At the r2SCAN meta-GGA level, Zr3CuO (130) (space group Cmcm) shows a vacuum work function of 3.65 eV.